DFT results

According to DFT (r2SCAN), the (001) face of Ti2Cr2C3 in C2/m (14.4 Å thick layer) (remark: doubtful) has a spin polarisation near the Fermi level of 15.30 % and a largest spin moment on one atom of 2.145 μB.
According to DFT (PBEsol), neutral Vac(Sc) (site 1 of 2) in Sc3FeC3 in Cmcm (supercell size: 28 atoms) (remark: doubtful: the cells may be in different spin or electronic states, so their differences needn't come from the stated change) has a spin polarisation near the Fermi level of 0.83 %, a net spin moment of the cell of 0.866 μB and a largest spin moment on one atom of 0.548 μB.
At the r2SCAN+rVV10 level, Sr3LaFe4O12 in Im-3m (remark: doubtful) shows a spin polarisation near the Fermi level of -0.74 %.
According to DFT (PBEsol), a (100) slab of SrCuO2 (about 9 Å thick, with zinc in place of the outermost copper) (remark: doubtful) has a spin polarisation near the Fermi level of 7.11 %.
According to DFT (r2SCAN), Zn(Ag) in Co3Ag in P-6m2 (1 out of 9) has a spin polarisation near the Fermi level of -68.18 %.
According to DFT (PBEsol), the (100) face of Gd2BiO2 in I4/mmm (5.8 Å thick layer) (remark: doubtful) has a spin polarisation near the Fermi level of -16.89 %.
According to HISS, a (110) film of MgMnRhPt (about 9 Å thick, with Li for the outermost Mg) has a spin polarisation near the Fermi level of -15.52 % and a largest spin moment on one atom of 4.486 μB.
At the DFT (PBEsol) level, Fe3Ge in Pm-3m (remark: doubtful) shows a spin polarisation near the Fermi level of -54.30 %.
At the HSE06+D3(BJ) level, NiI3 in R-3 shows a spin polarisation near the Fermi level of 95.20 % and a largest spin moment on one atom of 1.319 μB.
At the DFT (PBEsol) level, the (11-20) face of Co2AgAl in P-6m2 (4.0 Å thick layer) (remark: doubtful) shows a spin polarisation near the Fermi level of -52.44 %.
According to DFT (PBEsol), neutral U(Au) in UAuCu4 in F-43m (supercell size: 24 atoms) (remark: not the ground state; doubtful) has a spin polarisation near the Fermi level of 2.66 %, a net spin moment of the cell of 0.966 μB and a largest spin moment on one atom of 0.272 μB.
At the DFT (r2SCAN) level, ScRuFe2C in P4/mmm shows a spin polarisation near the Fermi level of -49.48 % and a largest spin moment on one atom of 2.192 μB.